DFT results

| compound | functional | d_max(C-C) within the adsorbate [Å] | length of the longest C-F bond within the adsorbed species [Å] |
|---|---|---|---|
| BHOC(CF3)(CHC(CF3)(O)) adsorbate on Ir(100) | rev-vdW-DF2 | 1.54 | 1.36 |